compound & system & functional & remark & result \\
\hline
Hf substituting for one Al atom in the top layer of Al/Sc-terminated Al$_3$Sc(111) & - & BEEF-vdW on rescaled rev-vdW-DF2 geometries & the same calculation in rev-vdW-DF2 missed its lab check on pure metals & substitution energy (Hf taken from solid Hf, Al returned to solid Al) 1.10 eV; segregation energy (from the like site 4.9 Å deep, negative if this site is favored) -0.10 eV \\
single N dopant replacing a host atom 2.1 Å under the Mo(110) surface & N relaxes off the site & RPBE on rescaled rev-vdW-DF2 geometries & the same calculation in rev-vdW-DF2 missed its lab check on pure metals & substitution energy (N taken from gaseous NH3 minus 3/2 H2, Mo returned to solid Mo) 2.50 eV; segregation energy (from the like site 4.4 Å deep, negative if this site is favored) -0.17 eV \\
Ta substituting for one Ir atom 2.2 Å beneath the stepped Ir(211) surface & - & rev-vdW-DF2 & this method missed its lab check on pure metals & substitution energy (Ta taken from solid Ta, Ir returned to solid Ir) -2.48 eV; segregation energy (from the like site 4.6 Å deep, negative if this site is favored) -0.48 eV \\
B substituting for one Si atom in the topmost atomic layer of Si-terminated C54 TiSi$_2$(111) & axes a < b < c & rev-vdW-DF2 & this method missed its lab check on pure metals; the clean surface is partly reconstructed & substitution energy (B taken from gaseous BH3 minus 3/2 H2, Si returned to solid Si) -0.20 eV; segregation energy (from the like site 4.4 Å deep, negative if this site is favored) -0.51 eV \\
substitutional Mg on the Si site 3.5 Å below the Ni-terminated δ-Ni$_2$Si(100) surface & axes b < a < c & rev-vdW-DF2 & this method missed its lab check on pure metals; the clean slab may be magnetic & substitution energy (Mg taken from solid Mg, Si returned to solid Si) 1.38 eV \\
Ga_W in a-W$_2$N & mean over sites & r²SCAN & not checked against measurements; a learned potential made the glass & substitution energy (against bulk Ga and bulk W) -0.25 eV \\
tin replacing one host atom in the outermost plane of the rhodium (100) surface & - & BEEF-vdW on rescaled rev-vdW-DF2 geometries & the same calculation in rev-vdW-DF2 missed its lab check on pure metals & substitution energy (Sn taken from solid α-Sn, Rh returned to solid Rh) -1.95 eV; segregation energy (from the like site 3.7 Å deep, negative if this site is favored) -1.38 eV \\
Cu in place of one Si atom 1.9 Å below the Co/Si-terminated CoSi2(110) surface & - & RPBE on rescaled rev-vdW-DF2 geometries & the same calculation in rev-vdW-DF2 missed its lab check on pure metals & substitution energy (Cu taken from solid Cu, Si returned to solid Si) 1.48 eV; segregation energy (from the like site 3.8 Å deep, negative if this site is favored) 0.14 eV \\
magnesium replacing one host atom in the outermost plane of the tungsten (100) surface & - & RPBE on rescaled rev-vdW-DF2 geometries & the same calculation in rev-vdW-DF2 missed its lab check on pure metals & substitution energy (Mg taken from solid Mg, W returned to solid W) -1.37 eV; segregation energy (from the like site 4.6 Å deep, negative if this site is favored) -3.03 eV \\
Zn_Si defect 4.2 Å beneath the Si-terminated MnP-type RhSi(011) surface & axes b < a < c & RPBE on rescaled rev-vdW-DF2 geometries & the same calculation in rev-vdW-DF2 missed its lab check on pure metals & substitution energy (Zn taken from solid Zn, Si returned to solid Si) 1.51 eV \\
one P atom filling a single Ta vacancy 3.3 Å beneath the Si-terminated (10$\bar{1}$2) facet of TaSi$_2$ & P relaxes off the site & rev-vdW-DF2 & this method missed its lab check on pure metals; metastable, as a structure with a displaced host atom lies lower & substitution energy (P taken from gaseous PH3 minus 3/2 H2, Ta returned to solid Ta) 2.97 eV \\
substitutional Mo at the Si site 0.3 Å below the Ni/Si-terminated NiSi(111) surface & axes b < a < c, Mo relaxes off the site & BEEF-vdW on rescaled rev-vdW-DF2 geometries & the same calculation in rev-vdW-DF2 missed its lab check on pure metals & substitution energy (Mo taken from solid Mo, Si returned to solid Si) 1.93 eV; segregation energy (from the like site 4.9 Å deep, negative if this site is favored) -0.53 eV \\
Al_Ta in a-Cu$_{50}$Ta$_{50}$ & mean over sites & PBEsol on r2SCAN geometries & not checked against measurements; a learned potential made the glass; only 2 sites gave a value & substitution energy (against bulk Al and bulk Ta) -0.40 eV \\
substitutional I at the Si site 4.4 Å below the Co/Si-terminated CoSi(100) surface & - & r2SCAN+rVV10 on rescaled rev-vdW-DF2 geometries & the same calculation in rev-vdW-DF2 missed its lab check on pure metals; the slab may have a lower magnetic state; the clean slab may be magnetic & substitution energy (I taken from gaseous HI minus ½ H2, Si returned to solid Si) 5.98 eV \\
Rh in place of one Ni atom 2.1 Å below the Al/Ni-terminated NiAl(110) surface & - & RPBE on rescaled rev-vdW-DF2 geometries & the same calculation in rev-vdW-DF2 missed its lab check on pure metals & substitution energy (Rh taken from solid Rh, Ni returned to ferromagnetic solid Ni) -0.65 eV; segregation energy (from the like site 4.2 Å deep, negative if this site is favored) 0.01 eV \\
one Mo atom filling a single Ir vacancy 0.8 Å beneath the Si-terminated (011) facet of IrSi & axes b < a < c & BEEF-vdW on rescaled rev-vdW-DF2 geometries & the same calculation in rev-vdW-DF2 missed its lab check on pure metals & substitution energy (Mo taken from solid Mo, Ir returned to solid Ir) 1.61 eV; segregation energy (from the like site 3.5 Å deep, negative if this site is favored) 0.26 eV \\
tantalum replacing one host atom in the outermost plane of the copper (110) surface & - & RPBE on rescaled rev-vdW-DF2 geometries & the same calculation in rev-vdW-DF2 missed its lab check on pure metals & substitution energy (Ta taken from solid Ta, Cu returned to solid Cu) 2.24 eV; segregation energy (from the like site 3.7 Å deep, negative if this site is favored) 1.06 eV \\
single B dopant replacing a host atom 2.2 Å under the Nb(110) surface & - & BEEF-vdW on rescaled rev-vdW-DF2 geometries & the same calculation in rev-vdW-DF2 missed its lab check on pure metals & substitution energy (B taken from gaseous BH3 minus 3/2 H2, Nb returned to solid Nb) 0.16 eV; segregation energy (from the like site 4.6 Å deep, negative if this site is favored) -0.28 eV \\
one Ru-for-Si substitution 0.4 Å deep in NbSi$_2$(10$\bar{1}$2) with Si termination & - & rev-vdW-DF2 & this method missed its lab check on pure metals & substitution energy (Ru taken from solid Ru, Si returned to solid Si) 1.61 eV; segregation energy (from the like site 4.1 Å deep, negative if this site is favored) -0.26 eV \\
Sb in place of one Ru atom 0.8 Å below the stepped Ru(10-15) surface & - & rev-vdW-DF2 & this method missed its lab check on pure metals & substitution energy (Sb taken from gaseous SbH3 minus 3/2 H2, Ru returned to solid Ru) -2.90 eV; segregation energy (from the like site 3.9 Å deep, negative if this site is favored) -2.34 eV \\
single In-for-Si substitution in the terminating Si plane of Mo$_3$Si(110) & - & BEEF-vdW on rescaled rev-vdW-DF2 geometries & the same calculation in rev-vdW-DF2 missed its lab check on pure metals & substitution energy (In taken from gaseous InH3 minus 3/2 H2, Si returned to solid Si) -1.26 eV; segregation energy (from the like site 3.2 Å deep, negative if this site is favored) -1.46 eV \\
substitutional P at the Al site 4.1 Å below the Al/Co-terminated CoAl(110) surface & - & rev-vdW-DF2 & this method missed its lab check on pure metals & substitution energy (P taken from gaseous PH3 minus 3/2 H2, Al returned to solid Al) 0.16 eV \\
one Hf atom filling a single Ta vacancy 4.0 Å beneath the Al-terminated (110) facet of Al$_3$Ta & - & RPBE on rescaled rev-vdW-DF2 geometries & the same calculation in rev-vdW-DF2 missed its lab check on pure metals & substitution energy (Hf taken from solid Hf, Ta returned to solid Ta) -0.14 eV \\
In in place of one Pd atom 4.5 Å below the Pd(111) surface & - & r2SCAN+rVV10 on rescaled rev-vdW-DF2 geometries & the same calculation in rev-vdW-DF2 missed its lab check on pure metals & substitution energy (In taken from gaseous InH3 minus 3/2 H2, Pd returned to solid Pd) -4.22 eV \\
one sulfur atom substituting for silicon in the uppermost plane of the silicon-terminated (112) face of tetragonal MoSi$_2$ & S relaxes off the site & BEEF-vdW on rescaled rev-vdW-DF2 geometries & the same calculation in rev-vdW-DF2 missed its lab check on pure metals & substitution energy (S taken from gaseous H2S minus H2, Si returned to solid Si) -0.59 eV; segregation energy (from the like site 4.4 Å deep, negative if this site is favored) -1.70 eV \\
P in place of one Co atom in the top plane of the ferromagnetic Co(0001) surface & - & RPBE on rescaled rev-vdW-DF2 geometries & the same calculation in rev-vdW-DF2 missed its lab check on pure metals & substitution energy (P taken from gaseous PH3 minus 3/2 H2, Co returned to ferromagnetic solid Co) -1.30 eV; segregation energy (from the like site 4.0 Å deep, negative if this site is favored) -1.00 eV \\
single Al dopant replacing a host atom 2.2 Å under the Ta(110) surface & - & RPBE on rescaled rev-vdW-DF2 geometries & the same calculation in rev-vdW-DF2 missed its lab check on pure metals & substitution energy (Al taken from solid Al, Ta returned to solid Ta) -0.08 eV; segregation energy (from the like site 4.6 Å deep, negative if this site is favored) 0.27 eV \\
Ge in place of one Ni atom in the top plane of the ferromagnetic Ni(111) surface & - & BEEF-vdW on rescaled rev-vdW-DF2 geometries & the same calculation in rev-vdW-DF2 missed its lab check on pure metals & substitution energy (Ge taken from solid Ge, Ni returned to ferromagnetic solid Ni) -1.47 eV; segregation energy (from the like site 4.0 Å deep, negative if this site is favored) -0.70 eV \\
Rh_Zr in a-Cu$_{50}$Zr$_{50}$ & mean over sites & RPBE on r2SCAN geometries & not checked against measurements; a learned potential made the glass; only 1 site gave a value & substitution energy (against bulk Rh and bulk Zr) -0.51 eV \\
substitutional P at the Ru site 2.1 Å below the Al/Ru-terminated RuAl(110) surface & - & RPBE on rescaled rev-vdW-DF2 geometries & the same calculation in rev-vdW-DF2 missed its lab check on pure metals & substitution energy (P taken from gaseous PH3 minus 3/2 H2, Ru returned to solid Ru) 0.46 eV; segregation energy (from the like site 4.2 Å deep, negative if this site is favored) -0.70 eV \\
one W-for-Si substitution 5.6 Å deep in ZrSi$_2$(021) with Si termination & axes c < a < b, W relaxes off the site & rev-vdW-DF2 & this method missed its lab check on pure metals & substitution energy (W taken from solid W, Si returned to solid Si) 2.54 eV \\
substitutional Al at the Ti site 3.1 Å below the Si/Ti-terminated TiSi(210) surface & axes b < c < a & r2SCAN+rVV10 on rescaled rev-vdW-DF2 geometries & the same calculation in rev-vdW-DF2 missed its lab check on pure metals & substitution energy (Al taken from solid Al, Ti returned to solid Ti) 2.69 eV; segregation energy (from the like site 5.1 Å deep, negative if this site is favored) -0.21 eV \\